DFT results

A Hf atom (bonded to 7 O at 2.01 to 2.37 Å; 4.6 Å from the defect's centre; 0.3 Å into the amorphous HfO2 from the interface) at interstitial H (charge +1; 1.3 Å into the amorphous HfO2 from the interface) in a stack of a-HfO2 on a-SiO2 was studied in r2SCAN ΔSCF on HSE06 geometries (remark: atoms' shifts narrowly missed their lab check; one small model of the interface; includes a wider rearrangement of the stack; the frozen core made Hf's shifts 21% too large in test molecules), where its ΔBE (Hf 4f, same atom, with defect minus without) equals 0.30 eV.